We ran r2SCAN meta-GGA on rhombohedral Fe3MnSi4 (space group No. 146) and found that its minimum matching area on InP(001) within 2% lattice mismatch is 157 Å² and its strain ε at the optimal simple lattice match with InP(001) is 6.9 %.